Calculations on Sc2Mo3O12 (P2/c) with r2SCAN yield a heat of formation of -2.6 eV/atom. With r2SCAN+rVV10, we obtain for Pd7Bi8 (#164) a heat of formation of -0.3 eV/atom.